Computed values

Formula  Case  Functional  Remark  lg(k_fwd/s⁻¹) at 200 °C  lg(k_fwd/s⁻¹) at 300 °C  lg(k_fwd/s⁻¹) at 400 °C
reaction Ru(dmbd)(CO)3* → Ru(dmbd)(CO)2* + CO* on Ru(0001) precovered with 3.8 CO per nm²  1.59 nm² cell, dmbd: 2,3-dimethylbutadiene  harmonic transition-state theory on optB88-vdW//rev-vdW-DF2  the same calculation in rev-vdW-DF2 missed its lab check on clean surfaces' barriers; a ligand is bound by another atom than usual; an adsorbed state may be short-lived; may be too fast, as any rise to the separated fragments isn't counted  9.1  9.8  10.3
dissociation of adsorbed SiF2N(CH3)2 into adsorbed SiFN(CH3)2 and F on the Co/Si-terminated CoSi2(110) surface  -  harmonic transition-state theory on optB88-vdW//rev-vdW-DF2  the same calculation in rev-vdW-DF2 missed its lab check on barriers  7.1  8.2  9.0